{"compound": "AuTe2I", "space_group": "Pmma, no. 51", "system": "-2.4% isotropic strain within the (001) plane", "method": "PBEsol", "remark": "doubtful", "DOS near EF (about ±0.2 eV) [states/eV per atom]": 0.121}